First-principles data

Within RPBE, a single Ta adatom at an A step (with a square microfacet) of Pt(111) (remark: the adatom is metastable, as it's lower once it enters or rearranges the surface) is found to have an energy at the lower step edge relative to the terrace of -1.544 eV.
Within r2SCAN+rVV10, a single Al adatom at an A-type step on Al(111) with Ag in every other edge site (remark: the adatom is metastable, as it's lower once it enters or rearranges the surface; the added element's arrangement is assumed) is found to have an energy at the lower step edge relative to the terrace of -0.839 eV.
Within RPBE, a single Bi adatom at an A step (with a square microfacet) of Ti(0001) is found to have an energy at the lower step edge relative to the terrace of -0.501 eV.
a single zirconium adatom at the B-type step edge, with its triangular microfacet, on iridium (111) was studied in r2SCAN+rVV10 (remark: the program warned about an electronic state), where its energy at the lower step edge relative to the terrace equals -0.965 eV.
a single W adatom at a B step (with a triangular microfacet) of Os(0001) was studied in PBEsol, where its energy at the lower step edge relative to the terrace equals -0.892 eV.